Computed values

According to r2SCAN+D3(BJ), ordered In0.375Ga0.625Se0.75S0.25 (No. 156) (+2% biaxial strain in the (0001) plane) has a reciprocal of the direction-averaged inverse hole effective mass of 0.292 mₑ, a strain energy Es of 6.632 meV per atom and an average of the two in-plane principal stresses (tension taken as positive) of 2.066 GPa.

According to SCAN, Ga2AlP2As (P3m1) has a reciprocal of the direction-averaged inverse hole effective mass of 0.238 mₑ.

At the r2SCAN meta-GGA level, CdMnSe2 (No. 6) (remark: doubtful) shows a reciprocal of the direction-averaged inverse hole effective mass of 0.432 mₑ.

According to MS2, ordered Ga0.5Al0.5P (No. 156) has a reciprocal of the direction-averaged inverse hole effective mass of 0.342 mₑ.

At the DFT (PBE) level, natrite (Na2CO3) (remark: doubtful) shows a reciprocal of the direction-averaged inverse hole effective mass of 3.106 mₑ.

At the DFT (PBEsol) level, LaLuSi2O7 (C2) (+2.25% shear strain between [100] and [010]) (remark: doubtful) shows a reciprocal of the direction-averaged inverse hole effective mass of 1.953 mₑ.

According to DFT (PBE), CuAu-ordered GaAlAs2 (P-4m2) (-1% biaxial strain in the (001) plane) has a reciprocal of the direction-averaged inverse hole effective mass of 0.140 mₑ, a strain energy Es of 1.665 meV per atom and an average of the two in-plane principal stresses (tension taken as positive) of -1.107 GPa.

At the DFT (PBEsol) level, Ni2GeO4 (No. 227) shows a reciprocal of the direction-averaged inverse hole effective mass of 1.622 mₑ and a largest local magnetic moment (spin contribution) of 1.538 μ_B. Experimentally, it has an ordered moment of 2.2 μB (cubic, for Ni, 4.2 K).

According to DFT (PBE), Bi2ScAlO6 (No. 123) has a reciprocal of the direction-averaged inverse hole effective mass of 1.468 mₑ.

According to BLYP+D3, CsCuCl3 (No. 20) (remark: doubtful: the gap is so narrow that the bands may be inverted) has a reciprocal of the direction-averaged inverse hole effective mass of 1.968 mₑ.

At the DFT (PBEsol) level, ordered SrZr0.5Ti0.5O3 (No. 87) (+1.5% biaxial strain in the (110) plane) (remark: doubtful) shows a reciprocal of the direction-averaged inverse hole effective mass of 2.120 mₑ.

At the AM05 level, GeSn2N4 (P21/m) (+2% uniaxial strain along [001]) (remark: doubtful: the gap is so narrow that the bands may be inverted) shows a reciprocal of the direction-averaged inverse hole effective mass of 3.533 mₑ.

According to DFT (PBEsol), hexagonal CdTe (No. 186) (+0.5% uniaxial strain along [1-100]) has a reciprocal of the direction-averaged inverse hole effective mass of 0.167 mₑ, a strain energy Es of 0.085 meV per atom and an applied uniaxial stress (σ > 0 for tension) of 0.203 GPa. Experimentally, unstrained CdTe (F-43m) has a hole mass of 0.72 m_e.

At the DFT (PBEsol) level, ordered ZnGa1.5Al0.5O4 (No. 166) (+1.5% biaxial strain in the (0001) plane) (remark: doubtful) shows a reciprocal of the direction-averaged inverse hole effective mass of 1.408 mₑ.

According to DFT (PBEsol), ordered Hf0.75Zr0.25O2 (No. 121) (remark: doubtful) has a reciprocal of the direction-averaged inverse hole effective mass of 1.221 mₑ.

At the DFT (PBE) level, La2Y2N3F3 (No. 6) (+0.8% uniaxial strain along [001]) shows a reciprocal of the direction-averaged inverse hole effective mass of 1.264 mₑ, a strain energy Es of 0.307 meV per atom and an applied uniaxial stress (σ > 0 for tension) of 0.792 GPa.

According to DFT (PBEsol), Tl3ClBr2 (No. 187) (-2.4% biaxial strain in the (0001) plane) has a reciprocal of the direction-averaged inverse hole effective mass of 0.407 mₑ.

According to PW91, Ba2LaNbO6 (No. 12) (-2% biaxial strain in the (100) plane) (remark: doubtful) has a reciprocal of the direction-averaged inverse hole effective mass of 3.158 mₑ.

At the DFT-LDA level, ordered AlAs0.5Sb0.5 (No. 156) (+1% uniaxial strain along [1-100]) shows a reciprocal of the direction-averaged inverse hole effective mass of 0.245 mₑ, a strain energy Es of 0.693 meV per atom and an applied uniaxial stress (σ > 0 for tension) of 0.909 GPa.

At the DFT (PBEsol) level, MgCdGa4O8 (F-43m) (+1% uniaxial strain along [110]) (remark: doubtful) shows a reciprocal of the direction-averaged inverse hole effective mass of 1.032 mₑ.

At the GLLB-SC level, Mg4Sn2SiGeN8 (P1) (remark: doubtful) shows a reciprocal of the direction-averaged inverse hole effective mass of 0.812 mₑ.

At the DFT (PBEsol) level, InAlO3 (No. 167) shows a reciprocal of the direction-averaged inverse hole effective mass of 1.655 mₑ, a G_VRH of 73.78 GPa, a Young's modulus (Voigt–Reuss–Hill average) of 196.6 GPa, an elastic tensor component C11 of 324.8 GPa and an elastic tensor component C12 of 231.3 GPa.

At the WC level, ordered Hf0.25Zr0.25Ti0.5O2 (No. 6) (-1.5% uniaxial strain along [010]) (remark: doubtful) shows a reciprocal of the direction-averaged inverse hole effective mass of 1.128 mₑ.

At the GFN1-xTB (tight binding) level, ordered MoSeTe0.25S0.75 (No. 8) (remark: doubtful) shows a reciprocal of the direction-averaged inverse hole effective mass of 1.914 mₑ.